Simulation summary

tetragonal Ca4 S1 Sb2(100) surface in No. 122
functional: r²SCAN
surface energy σ: 0.53 J/m^2

orthorhombic C2 Ce1 Ni1(102) surface in No. 38
functional: r²SCAN
surface energy σ: 1.38 J/m^2

rhombohedral Ho6 Np1 O12(0001) surface in No. 148
functional: r²SCAN
surface energy σ: 0.94 J/m^2

monoclinic Ca1 I4 Sr1(201̄) surface in No. 10
functional: r²SCAN+rVV10
surface energy σ: 0.19 J/m^2